Simulation summary

PdSiS₃ in C2/m was studied in sX-LDA, where its strong optical absorption onset E_onset at 10 μm⁻¹ equals 2.807 eV, its reflectivity at 589 nm equals 23.81 %, its real part of the complex refractive index at 589 nm equals 2.906, its optical constant k at λ = 589 nm equals 0.000, its real part of the complex refractive index at 193 nm equals 2.419 and its optical constant k at λ = 193 nm equals 1.110.